Sr₂ZnReO₆ in #87; SevenNet-l3i5 (machine-learned potential); energy of formation -2.15 eV per atom
SrRh₂Ga₂ in #139; SOGGA (remark: doubtful: it includes the strain energy of another functional's geometry); energy of formation -0.63 eV per atom